Within r²SCAN+rVV10//rev-vdW-DF2, loss of a C atom from CCO* to the Al/Ru-terminated RuAl(110) surface, leaving CO* + C* (remark: the same calculation in rev-vdW-DF2 missed its lab check; the slab's lower magnetic state isn't used) is found to have an activation barrier from the adsorbed reactant of 0.32 eV.

The Zn–La complex (Zn_Al–La_Al) in alpha-aluminium oxide in R-3c (charge 0, spin 1/2, about C1 symmetry, nucleus: La with 10 O at 2.14 to 3.00 Å, part of the defect, 4.12 Å from the atom with the most spin) was studied in HSE06 hybrid DFT (remark: the isotropic part lacks core polarization), where its principal ¹³⁹La hyperfine value (smallest in size) equals 12.5 MHz, its principal ¹³⁹La hyperfine value (middle in size) equals 13.0 MHz and its principal ¹³⁹La hyperfine value (largest in size) equals 138 MHz.